Calculated properties

SrPt₃Al₉ in #155
functional: r2SCAN
imaginary part of the interband dielectric function at 3 eV: 21
imaginary part of the interband dielectric function at 5 eV: 7.2

La₄CuGa in #11
functional: r2SCAN
imaginary part of the interband dielectric function at 0.5 eV: 80
imaginary part of the interband dielectric function at 0.75 eV: 57
imaginary part of the interband dielectric function at 1 eV: 49
imaginary part of the interband dielectric function at 1.25 eV: 43
imaginary part of the interband dielectric function at 1.5 eV: 35
imaginary part of the interband dielectric function at 2 eV: 24

Y₃Ni₂Cu₉ in #71
functional: r2SCAN
imaginary part of the interband dielectric function at 0.5 eV: 116
imaginary part of the interband dielectric function at 0.75 eV: 58
imaginary part of the interband dielectric function at 1 eV: 33
imaginary part of the interband dielectric function at 1.25 eV: 25
imaginary part of the interband dielectric function at 1.5 eV: 23
imaginary part of the interband dielectric function at 2 eV: 16

VMoRhPt in #47
functional: r2SCAN
imaginary part of the interband dielectric function at 0.5 eV: 44
imaginary part of the interband dielectric function at 0.75 eV: 29
imaginary part of the interband dielectric function at 1 eV: 41
imaginary part of the interband dielectric function at 1.25 eV: 48
imaginary part of the interband dielectric function at 1.5 eV: 44
imaginary part of the interband dielectric function at 2 eV: 44

ScPt₉Ga₂ in #123
functional: r2SCAN
imaginary part of the interband dielectric function at 3 eV: 17
imaginary part of the interband dielectric function at 5 eV: 8.8

TaNbNi₄Ir₂ in #38
functional: r2SCAN
imaginary part of the interband dielectric function at 3 eV: 29
imaginary part of the interband dielectric function at 5 eV: 11

TaNbInC in #187
functional: r2SCAN
imaginary part of the interband dielectric function at 0.5 eV: 24
imaginary part of the interband dielectric function at 0.75 eV: 24
imaginary part of the interband dielectric function at 1 eV: 37
imaginary part of the interband dielectric function at 1.25 eV: 24
imaginary part of the interband dielectric function at 1.5 eV: 14
imaginary part of the interband dielectric function at 2 eV: 16

Li₄RhH₄ in #87
functional: r2SCAN
imaginary part of the interband dielectric function at 0.5 eV: 9.4
imaginary part of the interband dielectric function at 0.75 eV: 9.3
imaginary part of the interband dielectric function at 1 eV: 7.1
imaginary part of the interband dielectric function at 1.25 eV: 3.7
imaginary part of the interband dielectric function at 1.5 eV: 1.4
imaginary part of the interband dielectric function at 2 eV: 0.57

CeMg₂Rh₃ in #164
functional: r2SCAN
imaginary part of the interband dielectric function at 0.5 eV: 43
imaginary part of the interband dielectric function at 0.75 eV: 53
imaginary part of the interband dielectric function at 1 eV: 44
imaginary part of the interband dielectric function at 1.25 eV: 34
imaginary part of the interband dielectric function at 1.5 eV: 28
imaginary part of the interband dielectric function at 2 eV: 25

Cs₃Ag₂PdCl₉ in #164
functional: r2SCAN+rVV10
imaginary part of the interband dielectric function at 3 eV: 0.54
imaginary part of the interband dielectric function at 5 eV: 0.67

Cr2Rh3 in I4/mmm
functional: r2SCAN
imaginary part of the interband dielectric function at 0.5 eV: 160
imaginary part of the interband dielectric function at 0.75 eV: 98
imaginary part of the interband dielectric function at 1 eV: 73
imaginary part of the interband dielectric function at 1.25 eV: 60
imaginary part of the interband dielectric function at 1.5 eV: 46
imaginary part of the interband dielectric function at 2 eV: 28

PrAgAs2 in Pnma
functional: r2SCAN
imaginary part of the interband dielectric function at 3 eV: 15
imaginary part of the interband dielectric function at 5 eV: 8.7

SrAl₂Si₂ in #194
functional: r2SCAN
imaginary part of the interband dielectric function at 3 eV: 25
imaginary part of the interband dielectric function at 5 eV: 11

ScIrSn2 in Cmcm
functional: r2SCAN
imaginary part of the interband dielectric function at 0.5 eV: 23
imaginary part of the interband dielectric function at 0.75 eV: 23
imaginary part of the interband dielectric function at 1 eV: 29
imaginary part of the interband dielectric function at 1.25 eV: 32
imaginary part of the interband dielectric function at 1.5 eV: 33
imaginary part of the interband dielectric function at 2 eV: 24

Ba₃Mg₃In₈ in #71
functional: r2SCAN
imaginary part of the interband dielectric function at 0.5 eV: 57
imaginary part of the interband dielectric function at 0.75 eV: 34
imaginary part of the interband dielectric function at 1 eV: 32
imaginary part of the interband dielectric function at 1.25 eV: 37
imaginary part of the interband dielectric function at 1.5 eV: 33
imaginary part of the interband dielectric function at 2 eV: 26

Pt₄AuIn in #11
functional: r2SCAN
imaginary part of the interband dielectric function at 3 eV: 11
imaginary part of the interband dielectric function at 5 eV: 6.2

HfCo₅B₂ in #71
functional: r2SCAN
imaginary part of the interband dielectric function at 3 eV: 16
imaginary part of the interband dielectric function at 5 eV: 8.1

CuInPoSe in #24
functional: r2SCAN+rVV10
imaginary part of the interband dielectric function at 3 eV: 7.2
imaginary part of the interband dielectric function at 5 eV: 9.9

Y₂Co₃P₄ in #115
functional: r2SCAN
imaginary part of the interband dielectric function at 3 eV: 11
imaginary part of the interband dielectric function at 5 eV: 8.1

Y₄Sc₃S₈ in #12
functional: r2SCAN
imaginary part of the interband dielectric function at 3 eV: 0.74
imaginary part of the interband dielectric function at 5 eV: 5.5

Ta₂Ru₅AlB₂ in #127
functional: r2SCAN
imaginary part of the interband dielectric function at 3 eV: 23
imaginary part of the interband dielectric function at 5 eV: 14

Mg₈Pd₂In in #12
functional: r2SCAN
imaginary part of the interband dielectric function at 0.5 eV: 99
imaginary part of the interband dielectric function at 0.75 eV: 73
imaginary part of the interband dielectric function at 1 eV: 51
imaginary part of the interband dielectric function at 1.25 eV: 38
imaginary part of the interband dielectric function at 1.5 eV: 34
imaginary part of the interband dielectric function at 2 eV: 20

Zr₂CrRh in #123
functional: r2SCAN
imaginary part of the interband dielectric function at 3 eV: 16
imaginary part of the interband dielectric function at 5 eV: 13

Zr₃Ag₂Al₇ in #166
functional: r2SCAN
imaginary part of the interband dielectric function at 3 eV: 19
imaginary part of the interband dielectric function at 5 eV: 11